Calculated properties

In$_2$Pd$_2$CaBa (space group P$\bar{3}$m1) was studied in r²SCAN, where its Fermi-level DOS projected onto Ba 5d orbitals (per eV per Ba atom) equals 0.56, its Fermi-level DOS projected onto Ca 3d orbitals (per eV per Ca atom) equals 0.41, its Fermi-level DOS projected onto Pd 4d orbitals (per eV per Pd atom) equals 0.19, its Fermi-level DOS projected onto In 5s orbitals (per eV per In atom) equals 0.039 and its Fermi-level DOS projected onto In 5p orbitals (per eV per In atom) equals 1.02.
Mg3B7O13Br (space group F-43c) was studied in HSE, where its computed min. direct gap equals 7.91 eV and its computed E$_{gap}$ with SO coupling equals 7.90 eV.
Gd$_2$CaO$_4$ (space group Pnma) was studied in r²SCAN, where its m$_e$* equals 1.30 mₑ.
Within r²SCAN, Zn$_5$Au$_4$Mn (space group P4/mmm) is found to have an average QTAIM charge of Mn of 0.56 e, an average QTAIM charge of Au of -0.67 e and an average QTAIM charge of Zn of 0.43 e.
RuW$_3$Ta$_6$ (space group P2$_1$/m) was studied in r²SCAN, where its ρλ figure of merit along the worst transport axis equals 13.5 ×10⁻¹⁶ Ω m².
WPuC$_2$ (space group Pnma) was studied in r²SCAN, where its ħω_p equals 0.60 eV, its rms Fermi velocity ⟨v_F²⟩^(1/2) equals 1.09 ×10⁵ m/s, its bulk resistivity × electron mean free path equals 160 ×10⁻¹⁶ Ω m², its lowest Drude plasma frequency equals 0.40 eV, its largest principal value of ω$_p$ equals 0.69 eV and its ρ$_{0λ}$ along the best axis equals 127 ×10⁻¹⁶ Ω m².
Within r2SCAN+rVV10, Sc$_2$Rb$_2$As$_2$O (space group I4/mmm) is found to have an elastic stiffness constant C$_{11}$ of 116 GPa, an elastic stiffness constant C$_{12}$ of 50.6 GPa, an elastic stiffness constant C$_{13}$ of 12.5 GPa, an elastic stiffness constant C$_{33}$ of 45.3 GPa, an elastic stiffness constant C$_{44}$ of 12.0 GPa and an elastic stiffness constant C$_{66}$ of 73.5 GPa.
Within r2SCAN+rVV10, C12H14ClN5O4 (space group P-1) is found to have an average QTAIM charge of C of 0.79 e, an average QTAIM charge of H of 0.14 e, an average QTAIM charge of O of -1.19 e, an average QTAIM charge of N of -1.29 e and an average QTAIM charge of Cl of -0.22 e.